amorphous MoO3 with 4.1 OH per nm² (a model of molybdenum's native oxide), carrying the product of O-H* + Ru(EtCp)(dmpd) → O-Ru(EtCp)* + Hdmpd, reaction Ru(EtCp)* + H2 → RuH* + EtCpH, cell footprint 1.46 nm², gas pressure set to 10 Pa | transition-state theory on rev-vdW-DF2//r²SCAN+rVV10 (remark: not checked against measurements; from a constrained structure, not a true saddle; one patch of a glass that a learned potential made; the precursor's own reaction is doubtful; with estimated vibrations) | log10 of net reaction events per site per second at 150 °C, disregarding competing reactions: -18.2 | log10 of net reaction events per site per second at 250 °C, disregarding competing reactions: -13.3 | log10 of net reaction events per site per second at 350 °C, disregarding competing reactions: -9.9 | log10 of net reaction events per site per second at 450 °C, disregarding competing reactions: -7.6
clean TiN(100), reaction [C7H8N]* + Ru(tmm)(CO)3 → [C7H8N]Ru(tmm)(CO)2* + CO (Ru(tmm)(CO)3 = tricarbonyl(trimethylenemethane)ruthenium) at a full inhibitor layer of p-toluidine (bound by toluidine → C7H8N* + ½ H2; 5.6 per nm²), less one molecule per cell,, cell footprint 1.78 nm² | rev-vdW-DF2//r²SCAN+rVV10 (remark: not checked against measurements; from a constrained structure, not a true saddle; its electronic state is in doubt) | Ea from the adsorbed state: 9.34 eV
a-SiO2 slab with 4.1 surface OH per nm², MoCl5 adsorbed on a full inhibitor layer of benzoic acid (bound by PhCOOH + OH* → C7H5O2* + H2O; 3.4 per nm²), less one molecule per cell,, cell footprint 1.45 nm² | optB88-vdW//r²SCAN+rVV10 (remark: not checked against measurements; one patch of a glass that a learned potential made; the slab has a lower form) | molecular ΔE_ads (negative for binding): -1.49 eV
a-HfO2 slab with 6.7 surface OH per nm², reaction [C7H7N]H* + Hf(NMe2)4 → [C7H7N]Hf(NMe2)3* + HNMe2 (Hf(NMe2)4 = tetrakis(dimethylamido)hafnium) at a full inhibitor layer of p-toluidine (bound by toluidine + OH* → C7H8N* + H2O; 4.2 per nm²), cell footprint 1.19 nm², gas pressure set to 10 Pa | transition-state theory on optB88-vdW//r²SCAN+rVV10 (remark: not checked against measurements; from a constrained structure, not a true saddle; one patch of a glass that a learned potential made; with estimated vibrations) | log10 of the rate constant from the adsorbed state in s⁻¹ at 250 °C: -38.1
Si0.5Ge0.5(100), with OH on each dimer's Si and H on its Ge, on alternate sides of the row, reaction MoCl5 → MoCl4* + Cl* (opening one of the surface's Si-Ge bonds), 1.22 nm² cell | HSE06-D3(BJ)//r²SCAN+rVV10 (remark: r2SCAN+rVV10 missed its lab check on barriers; its electronic state is in doubt; one random arrangement of the alloy) | Ea from the adsorbed state: 0.87 eV | transition-state energy relative to the separated reactants: -0.91 eV
wurtzite-type CoO(0001) surface with a bridging OH coverage of 5.7 nm⁻² (model of the native oxide of Co), reaction Ru(tmm)(CO)3 → Ru(tmm)(CO)2* + CO (Ru(tmm)(CO)3 = tricarbonyl(trimethylenemethane)ruthenium) at a full inhibitor layer of aniline (bound by aniline + OH* → C6H6N* + H2O; 3.6 per nm²), less one molecule per cell,, cell footprint 1.40 nm² | optB88-vdW//r²SCAN+rVV10 (remark: not checked against measurements; from a constrained structure, not a true saddle; this method nearly closes the oxide's gap) | transition-state energy relative to the separated reactants: 0.27 eV | Ea from the adsorbed state: 1.08 eV | ETS(inhibited) − ETS(uninhibited), each at its best site: -0.36 eV
clean C54-TiSi2(001), reaction Ru(PhEt)(Et-chd) → Ru(PhEt)* + Et-chd* (with further changes of bonds; Ru(PhEt)(Et-chd) = (1-ethyl-1,4-cyclohexadiene)(ethylbenzene)ruthenium), cell footprint 1.57 nm² | optB88-vdW//r²SCAN+rVV10 (remark: r2SCAN+rVV10 missed its lab check on barriers; a higher saddle may lie on the way; crowded by its periodic images; other bonds change too; the adsorbed molecule has a nearly broken bond; the saddle may be that of another motion; the slab has a lower form) | Ea from the adsorbed state: 0.51 eV
bare Co(0001), reaction Ru(acac)2(CO)2 → Ru(acac)2(CO)* + CO* (Ru(acac)2(CO)2 = bis(acetylacetonato)dicarbonylruthenium), 1.47 nm² cell, gas at 10 Pa | transition-state theory on r²SCAN+rVV10 (remark: this method missed its lab check on sticking probabilities; crowded by its periodic images; the adsorbed molecule has a nearly broken bond; with estimated vibrations) | log10 of net reaction events per site per second at 150 °C, disregarding competing reactions: 0.7 | log10 of net reaction events per site per second at 250 °C, disregarding competing reactions: 3.2 | log10 of net reaction events per site per second at 350 °C, disregarding competing reactions: 4.0 | log10 of net reaction events per site per second at 450 °C, disregarding competing reactions: 4.0
clean ruthenium (0001) surface, reaction [C6H5O]* + Hf(NMe2)4 → NMe2* + [C6H5O]Hf(NMe2)3* (Hf(NMe2)4 = tetrakis(dimethylamido)hafnium) at a full inhibitor layer of phenol (bound by phenol → C6H5O* + ½ H2; 2.5 per nm²), less one molecule per cell,, cell footprint 1.57 nm² | r²SCAN+rVV10 (remark: not checked against measurements) | ΔE_rxn (separated reactants → adsorbed products): -2.25 eV
Si(100)-(2×1) surface with one OH and one H per dimer and all OH groups aligned on one side of the row, (cyclopentadienyl)tris(dimethylamido)hafnium adsorbed, cell footprint 1.18 nm², gas pressure set to 10 Pa | transition-state theory on ωB97M-V//r²SCAN+rVV10 (remark: not checked against measurements) | log10(equilibrium coverage) of the molecularly adsorbed species at 250 °C, as a fraction of sites and with reactions neglected: -7.3
bare Cu(111), bis(cyclopentadienyl)dimethylhafnium adsorbed on a full inhibitor layer of acetylacetone (enol) (bound by Hacac → C5H7O2* + ½ H2; 2.7 per nm²), less one molecule per cell,, 1.48 nm² cell, gas at 10 Pa | transition-state theory on optB88-vdW//r²SCAN+rVV10 (remark: not checked against measurements; with estimated vibrations) | log10(equilibrium coverage) of the molecularly adsorbed species at 250 °C, as a fraction of sites and with reactions neglected: -3.8
amorphous Si3N4 surface with 4.3 NH2 nm⁻² and 4.3 NH nm⁻², reaction N-H* + Mn(EtCp)2 → N-Mn(EtCp)* + EtCpH (Mn(EtCp)2 = bis(ethylcyclopentadienyl)manganese), cell footprint 1.16 nm² | r²SCAN+rVV10 (remark: one patch of a glass that a learned potential made; the slab has a lower form) | H–C separation at the saddle point for the bond that forms: 1.38 Å | Mn–N separation at the saddle point for the bond that forms: 2.07 Å | dTS(N–H) of the bond cleaved in the reaction: 1.36 Å | smallest of the 5 scissile manganese–carbon bond distances at the transition state: 3.58 Å | longest manganese–carbon distance in the transition state among the 5 such bonds broken in the reaction: 3.88 Å | lower bound on ν_imag of the transition state: 1042 cm-1
clean tungsten (110) surface, reaction [C6H6N]* + HfCp2Me2 → Me* + [C6H6N]Hf(C5H5)2Me* (HfCp2Me2 = bis(cyclopentadienyl)dimethylhafnium) at a full inhibitor layer of aniline (bound by aniline → C6H6N* + ½ H2; 2.7 per nm²), cell footprint 1.48 nm² | rev-vdW-DF2//r²SCAN+rVV10 (remark: not checked against measurements; from a constrained structure, not a true saddle) | transition-state energy relative to the separated reactants: -0.52 eV
amorphous Al2O3 with 7.2 OH per nm² after the reaction O-H* + Mo(PhEt)2 → O-Mo(PhEt)(PhEt·H)*, H2 adsorbed, cell footprint 2.22 nm² | HSE06-D3(BJ)//r²SCAN+rVV10 (remark: not checked against measurements; one patch of a glass that a learned potential made; the slab has a lower form) | molecular ΔE_ads (negative for binding): -0.08 eV
hydroxylated monoclinic ZrO2(-111), with 4.5 bridging OH per nm², reaction O-H* + Mo(cht)(CO)3 → O-Mo(CO)3(cht·H)* (Mo(cht)(CO)3 = tricarbonyl(cycloheptatriene)molybdenum), 1.33 nm² cell, gas at 10 Pa | transition-state theory on r²SCAN+rVV10 (remark: this method missed its lab check on sticking probabilities; a lower, reacted state exists; includes a rearrangement of the surface; the product can fall back, so it assumes a further step that takes 1 s) | log10 of net reaction events per site per second at 150 °C, disregarding competing reactions: -7.1 | log10 of net reaction events per site per second at 250 °C, disregarding competing reactions: -8.6 | log10 of net reaction events per site per second at 350 °C, disregarding competing reactions: -9.6 | log10 of net reaction events per site per second at 450 °C, disregarding competing reactions: -10.3
hydroxyl-covered hexagonal La2O3(0001) (OH coverage 10.0 nm⁻²), reaction O-H* + HfCl4 → O-HfCl3* + HCl at a full inhibitor layer of aniline (bound by aniline + OH* → C6H6N* + H2O; 3.3 per nm²), less one molecule per cell,, cell footprint 1.20 nm² | ωB97M-V//r²SCAN+rVV10 (remark: not checked against measurements; the slab has a lower form; the surface has many forms, and lower ones may exist) | E(separated products) − E(separated reactants): -1.70 eV
clean iridium (111) surface, reaction MoF6 → MoF5* + F*, cell footprint 1.02 nm² | optB88-vdW//r²SCAN+rVV10 (remark: r2SCAN+rVV10 missed its lab check on barriers; a higher saddle may lie on the way; the saddle may be that of another motion) | transition-state energy relative to the separated reactants: -0.23 eV
disordered RuO2 layer on Ru(0001), with 3.8 OH per nm² (a model of ruthenium's native oxide), reaction C4H9S* → C4H9* + S* at a full inhibitor layer of butanethiol (bound by BuSH + OH* → C4H9S* + H2O; 3.8 per nm²), 1.57 nm² cell | r²SCAN+rVV10 (remark: this method missed its lab check on layers' densities and losses; its electronic state is in doubt; one patch of a glass that a learned potential made) | Ea: 1.75 eV
bare cubic-phase TaN(100) with a distortion, reaction RuCpEt(CO)2 → Ru(C5H5)(CO)2* + Et* (RuCpEt(CO)2 = dicarbonyl(cyclopentadienyl)(ethyl)ruthenium), cell footprint 1.54 nm² | r²SCAN+rVV10 (remark: a structure isn't fully relaxed; the ideal slab's distortion is peculiar to this cell) | Bader atomic charge of the Ru atom taking part in the reaction, at the transition state: 0.76 e | Bader atomic charge of the C atom taking part in the reaction, at the transition state: -0.42 e